First-principles data

Task: estimate the r²SCAN result for SrPtZnGa in R3m.
Answer: EFG tensor eigenvalue Vzz for Sr -7.84 ×10²¹ V/m², EFG asymmetry parameter η at the Sr site 0.00, Sr quadrupolar coupling magnitude 57.8 MHz, frequency of the uppermost Sr NQR line 9.64 MHz, EFG tensor eigenvalue Vzz for Zn 8.55 ×10²¹ V/m² and EFG asymmetry parameter η at the Zn site 0.00

Q: What does r²SCAN give for Pd8CuAu3 in P1?
A: The formation energy is -0.1 eV atom⁻¹.